{"compound": "Sn₃S₂TeSe₃", "system": "freestanding sheet", "method": "GGA-PBEsol", "hole mass (harmonic mean over directions) [m_e]": 0.307}
{"compound": "SnZrHf₂O₈", "space_group": "I4̄2m, No. 121", "method": "PBE+D3(BJ)", "hole mass (harmonic mean over directions) [m_e]": 1.549, "highest zone-centre vibration of the computed cell [cm⁻¹]": 692.1}
{"compound": "Janus SnSSe", "space_group": "P3m1", "system": "sheet, 3 layers", "method": "PBE+D3(BJ)", "hole mass (harmonic mean over directions) [m_e]": 0.419}
{"compound": "MgCaC₄", "space_group": "Cm, No. 8", "method": "LAK", "hole mass (harmonic mean over directions) [m_e]": 6.512}
{"compound": "ZrHfSr₂O₆", "space_group": "R3m, No. 160", "method": "GGA-PBEsol", "hole mass (harmonic mean over directions) [m_e]": 1.302}
{"compound": "SnTiHf₂O₈", "space_group": "Immm, No. 71", "method": "r²SCAN", "hole mass (harmonic mean over directions) [m_e]": 1.848}
{"compound": "diphosphorus trisulfide (P₂S₃)", "space_group": "C2/m, No. 12", "method": "r²SCAN+D4", "remark": "doubtful: the gap is so narrow that the bands may be inverted", "hole mass (harmonic mean over directions) [m_e]": 0.522}
{"compound": "Bi₃SbS₆", "space_group": "Cm, No. 8", "method": "rev-vdW-DF2", "hole mass (harmonic mean over directions) [m_e]": 0.944}
{"compound": "In₃Sc₂YN₆", "space_group": "C2/m, No. 12", "method": "GGA-PBEsol", "remark": "doubtful", "hole mass (harmonic mean over directions) [m_e]": 0.666}
{"compound": "Zr₂N₂ClBr", "space_group": "R3m, No. 160", "method": "r²SCAN", "hole mass (harmonic mean over directions) [m_e]": 0.994}
{"compound": "InAlGa₂O₆", "space_group": "Cm, No. 8", "method": "r²SCAN", "remark": "doubtful", "hole mass (harmonic mean over directions) [m_e]": 4.668}
{"compound": "SnGeSi₆O₁₆", "space_group": "C2, No. 5", "method": "GGA-PBE", "remark": "doubtful", "hole mass (harmonic mean over directions) [m_e]": 3.354}
{"compound": "W3MoSe4Te4", "space_group": "Pm", "method": "r²SCAN+rVV10", "hole mass (harmonic mean over directions) [m_e]": 1.073}
{"compound": "cadmium sulfate (CdSO₄)", "space_group": "Cmcm, No. 63", "method": "GGA-PBEsol", "hole mass (harmonic mean over directions) [m_e]": 3.133}
{"compound": "Al₂AsSb", "space_group": "R3m, No. 160", "method": "GGA-PBEsol", "hole mass (harmonic mean over directions) [m_e]": 0.191, "shear modulus (Hill average) [GPa]": 32.88, "Young's modulus (Hill average) [GPa]": 83.58, "elastic constant C11 [GPa]": 109.5, "elastic constant C12 [GPa]": 37.88}
{"compound": "Ge₄S₂SeTe", "space_group": "Pm, No. 6", "system": "freestanding sheet, layer number N = 1", "method": "rev-vdW-DF2", "hole mass (harmonic mean over directions) [m_e]": 0.379}
{"compound": "Mo₂W₂Se₇Te", "space_group": "Pm, No. 6", "method": "GLLB-SC", "hole mass (harmonic mean over directions) [m_e]": 0.935}
{"compound": "KCs₃Cl₂I₂", "space_group": "I4/mmm, No. 139", "method": "GGA-PBEsol", "remark": "doubtful", "hole mass (harmonic mean over directions) [m_e]": 1.040}
{"compound": "MoVTaO₈", "system": "freestanding sheet", "method": "r²SCAN+D3(BJ)", "hole mass (harmonic mean over directions) [m_e]": 4.615, "energy of mixing from V2MoO8 and Ta2MoO8 as such sheets [meV/atom]": 6.615}
{"compound": "Ga₆TeS₂Se₃", "space_group": "P321, No. 150", "method": "PBE+D3(BJ)", "hole mass (harmonic mean over directions) [m_e]": 0.268, "energy of mixing from Ga2TeSe and Ga2SSe in the P-6m2 structure [meV/atom]": -5.756}
{"compound": "BiSnSbTe₄", "space_group": "R3m, No. 160", "method": "r²SCAN+rVV10", "hole mass (harmonic mean over directions) [m_e]": 0.069}
{"compound": "NaH₄PO₅", "space_group": "P2₁/m, No. 11", "method": "SCAN", "remark": "doubtful", "hole mass (harmonic mean over directions) [m_e]": 7.363}
{"compound": "2H-MoTe2", "space_group": "P63/mmc", "system": "sheet, 1 layer", "method": "rev-vdW-DF2", "remark": "doubtful", "hole mass (harmonic mean over directions) [m_e]": 0.707}
{"compound": "Pb2Ti2O5S", "space_group": "Amm2", "method": "GGA-PBE", "remark": "doubtful", "hole mass (harmonic mean over directions) [m_e]": 0.983}
{"compound": "Hf₂SrPbO₆", "space_group": "P4/mmm, No. 123", "method": "SCAN", "remark": "doubtful", "hole mass (harmonic mean over directions) [m_e]": 1.505}
{"compound": "sidorenkite (MnNa₃CPO₇)", "method": "optB86b-vdW", "remark": "doubtful", "hole mass (harmonic mean over directions) [m_e]": 2.011}
{"compound": "AgNa₃I₄", "space_group": "P4̄3m, No. 215", "method": "GGA-PBE", "hole mass (harmonic mean over directions) [m_e]": 1.272, "shear modulus (Hill average) [GPa]": 2.73, "Young's modulus (Hill average) [GPa]": 7.66, "highest zone-centre vibration of the computed cell [cm⁻¹]": 159.0, "energy of mixing from AgI and NaI in the F-43m structure [meV/atom]": 5.484}
{"compound": "Bi₂LiKO₆", "space_group": "R32, No. 155", "method": "r²SCAN", "remark": "doubtful", "hole mass (harmonic mean over directions) [m_e]": 2.850}
{"compound": "CdMg₃H₆F₂", "space_group": "Amm2, No. 38", "method": "GLLB-SC", "hole mass (harmonic mean over directions) [m_e]": 1.161}
{"compound": "4H-gallium selenide", "system": "freestanding sheet, layer number N = 1", "method": "r²SCAN+D3(BJ)-ATM", "hole mass (harmonic mean over directions) [m_e]": 2.518}
{"compound": "PdFeAs₂Se₂", "space_group": "P2₁, No. 4", "method": "GGA-PBEsol", "remark": "doubtful: the gap is so narrow that the bands may be inverted", "hole mass (harmonic mean over directions) [m_e]": 0.595}
{"compound": "boron nitride (BN)", "space_group": "P6̄m2, No. 187", "method": "non-SCC DFTB+LJ (tight binding)", "remark": "doubtful", "hole mass (harmonic mean over directions) [m_e]": 0.963}